Calculated properties

## Cu3Ag2Al8 (space group No. 65)
r²SCAN results
bulk resistivity times mean free path along the axis where the product is largest: 16.6 ×10⁻¹⁶ Ω m²